DFT results

Q: What does r2SCAN give for Ga₄Mg₅Zn (P4/mmm)?
A: The plasma frequency is 9.24 eV, the rms Fermi velocity is 13.8 ×10⁵ m/s, the resistivity times mean free path is 8.31 ×10⁻¹⁶ Ω m², the lowest plasma frequency is 9.22 eV, the highest plasma frequency is 9.24 eV and the resistivity times mean free path along best axis is 8.16 ×10⁻¹⁶ Ω m².